Calculated properties

With PW91, we obtain for orthorhombic GaAlBP₃ (space group #20) (+4.5% shear strain between [010] and [001]) a calculated lowest direct band-gap energy E_dir of 1.272 eV.
With HSE06@PBE, we obtain for monoclinic Ge₈S₂Se₅Te (space group #6) (-2% uniaxial strain along [100]) a calculated lowest direct band-gap energy E_dir of 0.950 eV.
Calculations on CdHgSnS4 (space group I-4) with PBE0 yield a calculated lowest direct band-gap energy E_dir of 2.593 eV.
With GW (G0W0 from PBE), we obtain for cubic WO₃ (tungsten trioxide) (space group #221) a calculated lowest direct band-gap energy E_dir of 2.209 eV. In the lab, WO3 (P21/c) shows a smallest direct gap of 3.5 eV (direct optical gap, photoelectrochemical).